Computed values

| Formula | Space group | Method | Result |
|---|---|---|---|
| tetragonal Ba<sub>2</sub>Au<sub>4</sub>SnSb<sub>3</sub> | No. 115 | r²SCAN+rVV10 | per-atom electron population of the occupied Ba(5p) states 6.0; occupied Ba 5p band center relative to the Fermi level -13.83 eV; per-atom electron population of the occupied Au(5d) states 9.7; occupied Au 5d band center relative to the Fermi level -4.93 eV; per-atom electron population of the occupied Sn(5s) states 1.7; occupied Sn 5s band center relative to the Fermi level -7.12 eV |
| monoclinic CaLa<sub>8</sub>Ir<sub>4</sub> | No. 12 | r²SCAN | N(E<sub>F</sub>) 0.78 per eV per atom |